DFT results

Q: What does AM05 give for SrCaSiO4 (space group P21/m)?
A: The calculated maximum gap around the Fermi energy is 4.709 eV and the calculated E_gap (HOMO-LUMO) is 4.709 eV.

Task: estimate the PBEsol result for a (001) film of CaLaSi2 (about 13 Å thick (on the ordered crystal's own axes), with Ge for the outermost Si).
Answer: E_vac − E_F 3.78 eV

Task: estimate the optB86b-vdW result for a neutral Ti vacancy in Zr3TiAs4 (space group P3m1) (32-atom cell, from the pure elements) (remark: doubtful: it includes the strain energy of another functional's geometry).
Answer: defect formation enthalpy ΔH_f 2.42 eV

Q: What does HSE06 give for the (11-20) BaF6V2 surface (space group P-31m) (11.0 Å thick) (remark: not the ground state)?
A: The maximum local spin moment is 2.450 Bohr magnetons.

Task: estimate the HSE06 result for AsLa2Se (space group I41/amd) (remark: doubtful: it includes the strain energy of another functional's geometry).
Answer: E_f -2.07 eV/atom

Q: What does r²SCAN give for the (11-20) CrRbSe2 surface (space group P-3m1) (3.8 Å thick)?
A: The surface energy σ is 0.37 J/m².

Q: What does HSE06 give for AlMgSbTe (space group Cm)?
A: The calculated VBM–CBM gap is 2.09 eV.

Q: What does HSE06 give for neutral Al on the P site (site 2 of 3) in Al7AsP6 (space group Imm2) (28-atom cell, chemical potentials of the pure elements) (remark: doubtful: it includes the strain energy of another functional's geometry)?
A: The defect formation enthalpy ΔH_f is 4.73 eV.

Task: estimate the PBEsol result for the (100) surface of SrLaCo (space group Cmcm) (5.9 Å film) (remark: doubtful: a label or description may not fit the structure that was computed).
Answer: surface energy σ 0.68 J/m²

Task: estimate the PBEsol result for the (100) GeMgV surface (space group P4/nmm) (7.6 Å thick).
Answer: surface energy σ 1.65 J/m²

Q: What does HISS give for Y on the Mo site in 2H-MoSe2 (1 out of 8)?
A: The calculated maximum gap around the Fermi energy is 0.348 eV, the calculated E_gap (HOMO-LUMO) is 0.348 eV, the total spin moment per cell is 3 Bohr magnetons and the maximum local spin moment is 0.798 Bohr magnetons.
When undoped MoSe2 (2H, P63/mmc) is measured, the band gap is 1.1 eV (bulk, indirect).

Task: estimate the PBEsol result for B2TaV (space group Pm).
Answer: DOS near E_F (about ±0.4 eV) 0.282 states/eV per atom and mixing enthalpy with respect to Cmcm TaB and Cmcm VB 32.23 meV/atom

Task: estimate the r²SCAN result for the (100) stannite CuInS4Zn2 surface (space group I-42m) (10.8 Å thick).
Answer: mean nearest-neighbor separation 2.318 angstrom, film thickness measured between the outermost atomic centers 10.71 angstrom and shortest interatomic distance 2.158 angstrom

Q: What does HSE06 give for a neutral Cr vacancy in Ti3CrN4 (space group R-3m) (32-atom cell)?
A: The DOS near E_F (about ±0.4 eV) is 0.232 states/eV per atom, the near-E_F spin polarization is -25.82 %, the total spin moment per cell is 6.682 Bohr magnetons and the maximum local spin moment is 2.386 Bohr magnetons.

Q: What does r²SCAN give for the (110) Se4Ta surface (space group P4/mcc) (12.5 Å thick)?
A: The surface energy σ is 0.07 J/m².

Q: What does PBEsol give for a thin film exposing the (110) face of AgPtScZn (approx. thickness 9 Å, Cd instead of the outermost Ag)?
A: The mean nearest-neighbor separation is 2.627 angstrom, the vertical height h between the lowest and highest atoms is 8.586 angstrom and the distance from a substituent to the closest unsubstituted atom of the slab is 2.752 angstrom.

Q: What does r²SCAN give for the (110) Au4PtY5 surface (space group P4/mmm) (10.0 Å thick)?
A: The E_vac − E_F is 3.30 eV.

Task: estimate the SevenNet-0 (machine-learned potential) result for AcCFN2 (space group P21/m) (remark: without LO-TO splitting).
Answer: highest phonon wavenumber at q = 0 (without LO–TO splitting) 1909 cm^-1

Task: estimate the HSE06 result for CsH (space group P-6m2).
Answer: calculated maximum gap around the Fermi energy 3.582 eV and calculated E_gap (HOMO-LUMO) 3.582 eV
As measured, CsH (Fm-3m) has a band gap of 4.4 eV (at zero pressure).

Q: What does PBEsol give for AuIr2Zn3 (space group P2/m) (remark: doubtful: it relaxed to a cell whose proportions differ from the given one's by over 8%)?
A: The DOS near E_F (about ±0.4 eV) is 0.233 states/eV per atom, the G_H is 77.21 GPa, the E_Hill is 205.8 GPa, the Poisson's ratio (Voigt–Reuss–Hill average) is 0.333, the longitudinal acoustic velocity (polycrystalline average) is 4.459 km s⁻¹ and the aggregate shear-wave velocity V_S is 2.232 km s⁻¹.

Q: What does HSE06 give for a neutral vacant P site (site 3 of 3) in AlGaNP (space group Cm) (supercell of 36 atoms)?
A: The calculated maximum gap around the Fermi energy is 0.504 eV and the calculated E_gap (HOMO-LUMO) is 0.000 eV.

Task: estimate the GW (G0W0 from r2SCAN) result for In on the Al site in Al2MgO4 spinel (1 out of 16).
Answer: calculated maximum gap around the Fermi energy 7.354 eV and calculated E_gap (HOMO-LUMO) 7.354 eV

Q: What does TM give for Fe2P2U (space group I4/mmm) (remark: doubtful: the cells may be in different spin or electronic states, so their differences needn't come from the stated change)?
A: The DOS near E_F (about ±0.4 eV) is 1.013 states/eV per atom.

Q: What does r2SCAN+SOC give for Bi on the Sb site in Ba3O6Sb (space group R-3) (1 out of 4)?
A: The DOS near E_F (about ±0.4 eV) is 0.830 states/eV per atom.

Task: estimate the HISS result for In3N8Sc4Y (space group P2/m).
Answer: calculated maximum gap around the Fermi energy 2.694 eV and calculated E_gap (HOMO-LUMO) 2.694 eV

Task: estimate the SOGGA11 result for AuPdSc2 (space group P4/mmm).
Answer: DOS near E_F (about ±0.4 eV) 0.711 states/eV per atom

Task: estimate the HSE06 result for the (100) surface of W2B3 (space group Imm2) (7.6 Å film) (remark: doubtful: it includes the strain energy of another functional's geometry).
Answer: surface energy σ 3.73 J/m²

Task: estimate the HSE06 result for the (110) Ag2CaSe4Te surface (space group Imma) (14.1 Å thick).
Answer: calculated VBM–CBM gap 0.00 eV

Q: What does HSE06 give for a neutral vacant Zr site (11-fold site) in Bi2SnZr6 (space group P31m) (supercell of 27 atoms)?
A: The DOS near E_F (about ±0.4 eV) is 0.354 states/eV per atom.

Task: estimate the PBEsol result for the (100) CGeSi surface (space group I41md) (10.0 Å thick).
Answer: DOS near E_F (about ±0.2 eV) 0.269 states/eV per atom

Task: estimate the r²SCAN result for As2CaO8Sr2 (space group R-3m).
Answer: E_f -2.52 eV/atom

Q: What does r²SCAN give for the (100) AlBaGa3 surface (space group I4mm) (13.6 Å thick)?
A: The E_vac − E_F is 3.51 eV.